Simulation summary

Formula & Space group & Case & Functional & Volume per atom [Å³ per atom] \\
\hline
BaNCTeCl & P21/m & (100)-plane biaxial strain: +2.4% & PET-OMat-S (machine-learned potential) & 29.0 \\
Sn2Os2Ho & I4/mmm & - & PBEsol & 21.1 \\